At the HSE06 level, La on Hf's site next to La on Zr's site in HfZrO4 (space group Pc) (polar orthorhombic phase, Hf and Zr in alternate (001) planes, charge -1, spin 1/2, about C1 symmetry, nucleus: O with 2 Hf at 2.07 to 2.11 Å and 1 Zr at 2.16 Å, 2.68 Å from the atom with the most spin) (remark: this charge is never the stable one; the defect's images may have set the spin's place) shows an isotropic ¹⁷O hyperfine constant A_iso of -6.13 MHz, a ¹⁷O anisotropic hfi parameter (A∥ − a)/2 of -6.24 MHz, an eQV_zz/h at the ¹⁷O nucleus of 1.17 MHz, an EFG asymmetry (Vxx − Vyy)/Vzz of 0.68, a net unpaired spin inside the atomic Voronoi polyhedron of 0.035 electrons and an atomic s spin population ρs (PAW sphere) of 0.001 electrons. According to PBEsol on HSE06 geometries, an O-site vacancy paired with Sr replacing Hf in o-hafnium(IV) oxide (space group Pca2₁) (charge +1, spin 1/2, on the O site with 3 Hf at a mean 2.10 Å, about C1 symmetry, nucleus: O with 3 Hf at 2.12 to 2.16 Å and 1 Sr at 2.72 Å, 2.66 Å from the atom with the most spin) (remark: this charge is never the stable one; the electron may be partly the host's own) has an isotropic ¹⁷O hyperfine constant A_iso of -5.42 MHz, a ¹⁷O anisotropic hfi parameter (A∥ − a)/2 of -5.20 MHz and a net unpaired spin inside the atomic Voronoi polyhedron of 0.032 electrons. At the HSE06 level, Zr replacing Al paired with Si replacing Al in alpha-aluminum(III) oxide (charge +1, spin 1/2, about C1 symmetry, nucleus: O with 3 Al at 1.84 to 1.93 Å and 1 Zr at 2.09 Å, 2.09 Å from the atom with the most spin) (remark: this charge is never the stable one) shows an isotropic ¹⁷O hyperfine constant A_iso of -1.45 MHz, a ¹⁷O anisotropic hfi parameter (A∥ − a)/2 of -4.71 MHz, an eQV_zz/h at the ¹⁷O nucleus of -2.65 MHz, an EFG asymmetry (Vxx − Vyy)/Vzz of 0.80, a net unpaired spin inside the atomic Voronoi polyhedron of 0.055 electrons and an integrated p spin density inside the atomic PAW sphere of 0.011 electrons. At the HSE06 level, Nb replacing Zr in m-zirconium(IV) oxide (charge 0, spin 1/2, about C1 symmetry, nucleus: O with 1 Nb at 2.05 Å and 2 Zr at 2.05 to 2.17 Å, 2.05 Å from the atom with the most spin) shows an isotropic ¹⁷O hyperfine constant A_iso of 2.50 MHz, a ¹⁷O anisotropic hfi parameter (A∥ − a)/2 of -3.52 MHz, an eQV_zz/h at the ¹⁷O nucleus of -1.40 MHz, an EFG asymmetry (Vxx − Vyy)/Vzz of 0.80, a net unpaired spin inside the atomic Voronoi polyhedron of 0.029 electrons and an integrated p spin density inside the atomic PAW sphere of 0.004 electrons. According to r²SCAN on HSE06 geometries, Li on Mg's site next to Sc on Mg's site in MgO (space group Fm-3m) (charge +1, spin 1/2, about Cs symmetry, nucleus: O with 6 Mg at 2.08 to 2.14 Å, 2.93 Å from the atom with the most spin, mean of 2 alike) (remark: HSE06, which gave the structure, may spread the hole too far; in a test radical the isotropic part was over 25% off the all-electron value) has an isotropic ¹⁷O hyperfine constant A_iso of -4.81 MHz and a ¹⁷O anisotropic hfi parameter (A∥ − a)/2 of -7.71 MHz. At the PBEsol on HSE06 geometries level, Zn replacing Ge in rutile germanium(IV) oxide (space group P4₂/mnm) (charge -1, spin 1/2, about D2h symmetry, nucleus: O with 2 Ge at 1.84 to 1.87 Å and 1 Zn at 1.95 Å, 1.95 Å from the atom with the most spin, mean of 4 alike) (remark: not a gapped ground state in this method) shows an isotropic ¹⁷O hyperfine constant A_iso of -20.9 MHz, a ¹⁷O anisotropic hfi parameter (A∥ − a)/2 of -18.3 MHz, an eQV_zz/h at the ¹⁷O nucleus of 7.79 MHz and a net unpaired spin inside the atomic Voronoi polyhedron of 0.125 electrons. At the DD-PBE0 on HSE06 geometries level, an O interstitial paired with Hf replacing Si in α-quartz silicon(IV) oxide (charge +2, spin 1, about C1 symmetry, nucleus: O with 1 O at 1.22 Å and 1 Si at 1.90 Å, 1.22 Å from the atom with the most spin) shows an isotropic ¹⁷O hyperfine constant A_iso of -56.0 MHz, a ¹⁷O anisotropic hfi parameter (A∥ − a)/2 of 34.0 MHz, an eQV_zz/h at the ¹⁷O nucleus of -10.5 MHz and a net unpaired spin inside the atomic Voronoi polyhedron of 0.700 electrons. At the PBEsol on HSE06 geometries level, Y replacing Zr paired with Y replacing Zr in zircon-type ZrSiO₄ (charge -1, spin 1/2, about Cs symmetry, nucleus: O with 1 Si at 1.61 Å, 1 Y at 2.23 Å and 1 Zr at 2.23 Å, 2.97 Å from the atom with the most spin, mean of 2 alike) shows an isotropic ¹⁷O hyperfine constant A_iso of -2.49 MHz, a ¹⁷O anisotropic hfi parameter (A∥ − a)/2 of -5.62 MHz and a net unpaired spin inside the atomic Voronoi polyhedron of 0.035 electrons.